First-principles data

Compound	Symmetry	Case	Functional	Remark	Result
Cs3Rb2AuBi2	R-3m	-	optB88-vdW	doubtful: it includes the strain energy of another functional's geometry	formation energy -0.50 eV/atom
ordered Hf₀.₂₅Zr₀.₂₅Ti₀.₅SSe	C2/m	-	r2SCAN+D3(BJ)	doubtful: the cell and its end members may not have kept one structure	energy of mixing ΔE_mix (reference states: ZrTiS₂Se₂ and HfTiS₂Se₂, both in space group P2/m) 0.194 meV per atom
Ti2Cu3Al	P63/mmc	(10-10) surface, 8.5 Å film	PBEsol+DMFT	-	long-time d-shell moment in the paramagnet (maximum over sites) 0.915 μ_B; largest instantaneous d-shell moment m_inst 1.857 μ_B; mass enhancement factor 1.661
As1 Ga6 N5	Cm	neutral vacancy on the N sublattice (site 3 of 5), relative to the pure elements, supercell of 24 atoms	PET-OMat-S (machine-learned potential)	-	formation energy 2.54 eV
ZrPtSe4	C2/m	I substituting for Se (next to 3 Pt), 1 in 24	PET-MAD-S 1.6+D3(BJ) (machine-learned potential)	-	energy of substitution 0.47 eV
Au1 Pd3 Sb6 Sn2	R3̄	-	r²SCAN	-	near-Fermi-level density of states (DOS, window half-width ≈ 0.4 eV) 0.432 states/eV per atom
C15 NbCo₂	Fd3̄m	-	vdW-DF3-opt1	-	near-Fermi-level density of states (DOS, window half-width ≈ 0.4 eV) 1.530 states/eV per atom
NiSiSe	Pca21	-	GGA-PBEsol	-	G_VRH 78.02 GPa; modulus of elasticity (Hill average) 195.5 GPa; ν_H 0.253; longitudinal wave velocity of the polycrystalline aggregate 6.198 km/s; polycrystalline shear wave velocity 3.565 km/s; elastic-constant Debye temperature T_D 478.5 K
HfMnAu4	P4/mmm	Zr substituting for Hf, 1 in 4	GGA-PBEsol	-	near-Fermi-level density of states (DOS, window half-width ≈ 0.4 eV) 0.432 states/eV per atom; spin polarisation of the electronic states near the Fermi level 15.85 %; net spin magnetization integrated over the cell 15.53 μ_B; max. atomic spin moment m_s 3.976 μ_B
Sr2SnI6	C2/m	-	rVV10	-	calculated energy gap 2.28 eV
Al1 K3 O3	C2/m	Ge atom occupying an Al lattice site, substituted fraction x = 1/4	HSE	-	energy of substitution 4.45 eV
Ag2 Al1 As1 S4	P1	-	r²SCAN	-	cell parameter a 5.032 Å; lattice parameter b 6.240 Å; cell parameter along the c axis 6.415 Å